{"formula": "B2 CoSc(100) surface", "case": "top layer a half layer of Co, then Sc", "xc": "DFT (r2SCAN)", "moment within spheres of topmost atoms (Co) [μB]": 1.18}
{"formula": "MgZn7Se8", "sg": "F-43m", "case": "Cr on Mg's site", "xc": "r2SCAN with HSE06 band edges", "emission width at 300 K (electron capture at charge +1) [eV]": 0.29}
{"formula": "Ba2BiSbO6", "sg": "R-3", "case": "Bi vacancy, in the growth that favours it most", "xc": "r2SCAN with HSE06 band edges", "remark": "further charges may be stable", "formation energy with Fermi level at valence band top (charge -1) [eV]": 2.67, "formation energy with Fermi level at valence band top (charge -3) [eV]": 3.81}
{"formula": "Ba3V2O18P4", "sg": "P-1, no. 2", "case": "C incorporated on the O sublattice (C_O), Wyckoff site 2i, x = 0.05, y = 0.48, z = 0.13", "xc": "r2SCAN with HSE06 band edges", "remark": "further charges may be stable", "zero phonon line (hole capture at charge +1) [eV]": 1.94, "relaxation energy (hole capture at charge +1) [eV]": 0.89, "mean phonon energy (hole capture at charge +1) [meV]": 88, "lower bound on the Huang Rhys factor (hole capture at charge +1)": 10.1, "classical barrier to nonradiative capture (hole capture at charge +1) [eV]": 0.31, "emission peak if radiative (hole capture at charge +1) [eV]": 1.05}
{"formula": "Ga2RaI6", "sg": "R3, no. 146", "xc": "hybrid DFT (HSE06)", "theoretical layer band gap [eV]": 3.69}
{"formula": "alpha-Sn3Co", "case": "single manganese impurity atom", "xc": "DFT (r2SCAN)", "remark": "it replaces Co", "heat of solution at saturation [eV]": 0.51, "change of volume [Å³ per solute atom]": 8.8, "solute moment [μB]": 3.5}
{"formula": "garnet Al5Y3O12", "case": "migration of the P interstitial, charge state +5", "xc": "DFT (r2SCAN)", "migration barrier (in all three dimensions) [eV]": 3.17}
{"formula": "Cs3AsSe4(010) surface", "sg": "Pnma, no. 62", "case": "top layer Cs, then Se", "xc": "r2SCAN+rVV10", "tensile surface stress averaged over directions [N/m]": 0.2}
{"formula": "InP1−xSbx (x = 0.622)", "sg": "F-43m, no. 216", "case": "statistically disordered mixed crystal", "xc": "r2SCAN+rVV10", "mixing energy [meV/atom]": 33.1, "interaction parameter [eV per shared site]": 0.282, "density [g/cm³]": 5.44, "volume above Vegard's law [%]": -0.4}
{"formula": "Zn3Sb4O6F6", "sg": "I-43m, no. 217", "case": "neutral vacant O site (Va_O), in the oxygen-rich limit", "xc": "DFT (r2SCAN)", "unrelaxed formation energy [eV]": 4.15, "change of net moment [μB]": 0.0}
{"formula": "GeO2", "sg": "P42/mnm", "case": "Al migration by the interstitial mechanism, rutile, charge +3", "xc": "hybrid DFT (HSE06)", "migration barrier (along [0 0 1]) [eV]": 0.53}
{"formula": "polar orthorhombic HfO2", "case": "migration of the In interstitial, charge state +1", "xc": "hybrid DFT (HSE06)", "migration barrier (along [0 0 1]) [eV]": 1.36}